formula & symmetry & functional & result & lab value \\
\hline
SrHg & Pm$\bar{3}$m, #221 & DFT-r2SCAN & free-carrier plasma energy without interband screening 5.43 eV; ħω of the lowest plasmon 3.99 eV; width Δ(ħω) of the transparency band above the plasmon 0.00 eV; localized surface plasmon resonance quality factor −ε$_{1}$/ε$_{2}$ at 633 nm 1.3; fraction of incident sunlight absorbed by an opaque specimen 28 %; VLT (10 nm film) 48 % & - \\
La2Ni3ZnAs4 & P-4m2 & DFT-r2SCAN & free-carrier plasma energy without interband screening 2.99 eV; lowest unscreened intraband plasma energy over electric-field directions 2.33 eV; ħω of the lowest plasmon 15.99 eV; fraction of incident sunlight absorbed by an opaque specimen 48 %; VLT (10 nm film) 26 %; spectral extent of optical hyperbolicity 0.00 eV & - \\
Nb$_{8}$Pd & I4/mmm, #139 & DFT-r2SCAN & free-carrier plasma energy without interband screening 5.09 eV; lowest unscreened intraband plasma energy over electric-field directions 4.71 eV; ħω of the lowest plasmon 11.05 eV; localized surface plasmon resonance quality factor −ε$_{1}$/ε$_{2}$ at 633 nm 0.39; fraction of incident sunlight absorbed by an opaque specimen 30 %; VLT (10 nm film) 18 % & - \\
SrYMg2 & P4/mmm & DFT-r2SCAN & free-carrier plasma energy without interband screening 3.40 eV; lowest unscreened intraband plasma energy over electric-field directions 3.13 eV; ħω of the lowest plasmon 10.24 eV; localized surface plasmon resonance quality factor −ε$_{1}$/ε$_{2}$ at 633 nm 0.29; fraction of incident sunlight absorbed by an opaque specimen 42 %; VLT (10 nm film) 40 % & - \\
YbH2 & Fm-3m & DFT-r2SCAN & free-carrier plasma energy without interband screening 3.29 eV; lowest unscreened intraband plasma energy over electric-field directions 3.23 eV; ħω of the lowest plasmon 2.02 eV; width Δ(ħω) of the transparency band above the plasmon 0.00 eV; localized surface plasmon resonance quality factor −ε$_{1}$/ε$_{2}$ at 633 nm 0.19; fraction of incident sunlight absorbed by an opaque specimen 59 % & - \\
Ca4Mg3Au & P4/mmm & DFT-r2SCAN & free-carrier plasma energy without interband screening 5.15 eV; lowest unscreened intraband plasma energy over electric-field directions 5.05 eV; ħω of the lowest plasmon 9.84 eV; localized surface plasmon resonance quality factor −ε$_{1}$/ε$_{2}$ at 633 nm 0.90; fraction of incident sunlight absorbed by an opaque specimen 29 %; VLT (10 nm film) 46 % & - \\
CaSi$_{2}$ & P4$_{3}$32, #212 & DFT-r2SCAN & free-carrier plasma energy without interband screening 1.77 eV; ħω of the lowest plasmon 14.45 eV; fraction of incident sunlight absorbed by an opaque specimen 53 %; VLT (10 nm film) 19 %; average imaginary part of the interband relative permittivity (800–2500 nm) 6.8 & - \\
bcc Cr & - & DFT-r2SCAN & free-carrier plasma energy without interband screening 1.98 eV; ħω of the lowest plasmon 11.60 eV; fraction of incident sunlight absorbed by an opaque specimen 47 %; VLT (10 nm film) 19 %; average imaginary part of the interband relative permittivity (800–2500 nm) 21 & - \\
Au$_{5}$Zn$_{4}$ & Immm, #71 & DFT-r2SCAN & free-carrier plasma energy without interband screening 7.96 eV; lowest unscreened intraband plasma energy over electric-field directions 7.51 eV; localized surface plasmon resonance quality factor −ε$_{1}$/ε$_{2}$ at 633 nm 1.9; fraction of incident sunlight absorbed by an opaque specimen 19 %; VLT (10 nm film) 35 %; spectral extent of optical hyperbolicity 0.00 eV & - \\
Mg$_{6}$Pt$_{5}$Zn & P2/m, #10 & DFT-r2SCAN & free-carrier plasma energy without interband screening 5.80 eV; lowest unscreened intraband plasma energy over electric-field directions 4.32 eV; ħω of the lowest plasmon 15.26 eV; localized surface plasmon resonance quality factor −ε$_{1}$/ε$_{2}$ at 633 nm 0.65; fraction of incident sunlight absorbed by an opaque specimen 28 %; VLT (10 nm film) 26 % & - \\
Ni$_{2}$Ru$_{4}$Pt$_{3}$ & C2/m, #12 & DFT-r2SCAN & free-carrier plasma energy without interband screening 4.08 eV; lowest unscreened intraband plasma energy over electric-field directions 3.11 eV; localized surface plasmon resonance quality factor −ε$_{1}$/ε$_{2}$ at 633 nm 0.74; fraction of incident sunlight absorbed by an opaque specimen 22 %; VLT (10 nm film) 8 %; spectral extent of optical hyperbolicity 0.00 eV & - \\
Pt5GaAl2 & Pbam & DFT-r2SCAN & free-carrier plasma energy without interband screening 3.79 eV; lowest unscreened intraband plasma energy over electric-field directions 3.32 eV; ħω of the lowest plasmon 18.84 eV; localized surface plasmon resonance quality factor −ε$_{1}$/ε$_{2}$ at 633 nm 0.04; fraction of incident sunlight absorbed by an opaque specimen 42 %; VLT (10 nm film) 18 % & - \\
BaCaAgZn & F-43m & DFT-r2SCAN & free-carrier plasma energy without interband screening 4.27 eV; ħω of the lowest plasmon 3.86 eV; width Δ(ħω) of the transparency band above the plasmon 0.00 eV; localized surface plasmon resonance quality factor −ε$_{1}$/ε$_{2}$ at 633 nm 0.33; fraction of incident sunlight absorbed by an opaque specimen 39 %; VLT (10 nm film) 46 % & - \\
YTiAs & P4/nmm, #129 & DFT-r2SCAN & free-carrier plasma energy without interband screening 3.31 eV; lowest unscreened intraband plasma energy over electric-field directions 2.07 eV; ħω of the lowest plasmon 16.95 eV; fraction of incident sunlight absorbed by an opaque specimen 52 %; VLT (10 nm film) 35 %; spectral extent of optical hyperbolicity 0.00 eV & - \\
BaPt2SnBi & P21/m & r²SCAN+rVV10 & free-carrier plasma energy without interband screening 3.71 eV; lowest unscreened intraband plasma energy over electric-field directions 2.27 eV; ħω of the lowest plasmon 11.65 eV; localized surface plasmon resonance quality factor −ε$_{1}$/ε$_{2}$ at 633 nm 0.28; fraction of incident sunlight absorbed by an opaque specimen 42 %; VLT (10 nm film) 34 % & - \\
Pd$_{8}$Si$_{2}$P & C2/m, #12 & DFT-r2SCAN & free-carrier plasma energy without interband screening 4.59 eV; lowest unscreened intraband plasma energy over electric-field directions 3.52 eV; ħω of the lowest plasmon 17.35 eV; fraction of incident sunlight absorbed by an opaque specimen 43 %; VLT (10 nm film) 24 %; spectral extent of optical hyperbolicity 0.00 eV & - \\
Ni$_{2}$Si & P$\bar{6}$2m, #189 & DFT-r2SCAN & free-carrier plasma energy without interband screening 4.06 eV; lowest unscreened intraband plasma energy over electric-field directions 3.64 eV; localized surface plasmon resonance quality factor −ε$_{1}$/ε$_{2}$ at 633 nm 0.14; fraction of incident sunlight absorbed by an opaque specimen 44 %; VLT (10 nm film) 28 %; average imaginary part of the interband relative permittivity (800–2500 nm) 33 & Ni2Si (Pnma): plasma energy = 2.4 eV (optical) \\
ThZn$_{3}$Ga & I4mm, #107 & DFT-r2SCAN & free-carrier plasma energy without interband screening 4.64 eV; lowest unscreened intraband plasma energy over electric-field directions 4.47 eV; ħω of the lowest plasmon 13.91 eV; localized surface plasmon resonance quality factor −ε$_{1}$/ε$_{2}$ at 633 nm 0.03; fraction of incident sunlight absorbed by an opaque specimen 41 %; VLT (10 nm film) 19 % & - \\
Ca2Ag5Ga2 & P4/mmm & DFT-r2SCAN & free-carrier plasma energy without interband screening 5.92 eV; lowest unscreened intraband plasma energy over electric-field directions 4.76 eV; ħω of the lowest plasmon 10.55 eV; localized surface plasmon resonance quality factor −ε$_{1}$/ε$_{2}$ at 633 nm 1.2; fraction of incident sunlight absorbed by an opaque specimen 24 %; VLT (10 nm film) 35 % & - \\
Rh3Ga & Pmmn & DFT-r2SCAN & free-carrier plasma energy without interband screening 3.35 eV; lowest unscreened intraband plasma energy over electric-field directions 2.66 eV; ħω of the lowest plasmon 21.96 eV; localized surface plasmon resonance quality factor −ε$_{1}$/ε$_{2}$ at 633 nm 0.32; fraction of incident sunlight absorbed by an opaque specimen 32 %; VLT (10 nm film) 15 % & - \\
BaPdAg2Ga4 & R-3m & DFT-r2SCAN & free-carrier plasma energy without interband screening 5.14 eV; lowest unscreened intraband plasma energy over electric-field directions 2.07 eV; ħω of the lowest plasmon 11.48 eV; localized surface plasmon resonance quality factor −ε$_{1}$/ε$_{2}$ at 633 nm 0.25; fraction of incident sunlight absorbed by an opaque specimen 36 %; VLT (10 nm film) 28 % & - \\
Ni$_{6}$ZnP & R$\bar{3}$m, #166 & DFT-r2SCAN & free-carrier plasma energy without interband screening 3.97 eV; lowest unscreened intraband plasma energy over electric-field directions 3.87 eV; ħω of the lowest plasmon 16.69 eV; localized surface plasmon resonance quality factor −ε$_{1}$/ε$_{2}$ at 633 nm 0.10; fraction of incident sunlight absorbed by an opaque specimen 40 %; VLT (10 nm film) 26 % & - \\
CaLaRh$_{2}$ & P4/mmm, #123 & DFT-r2SCAN & free-carrier plasma energy without interband screening 4.99 eV; lowest unscreened intraband plasma energy over electric-field directions 3.74 eV; ħω of the lowest plasmon 10.71 eV; localized surface plasmon resonance quality factor −ε$_{1}$/ε$_{2}$ at 633 nm 0.22; fraction of incident sunlight absorbed by an opaque specimen 42 %; VLT (10 nm film) 32 % & - \\
Ca$_{4}$Ni$_{2}$Zn$_{3}$ & C2/m, #12 & DFT-r2SCAN & free-carrier plasma energy without interband screening 3.43 eV; lowest unscreened intraband plasma energy over electric-field directions 2.85 eV; ħω of the lowest plasmon 10.62 eV; localized surface plasmon resonance quality factor −ε$_{1}$/ε$_{2}$ at 633 nm 0.65; fraction of incident sunlight absorbed by an opaque specimen 36 %; VLT (10 nm film) 39 % & - \\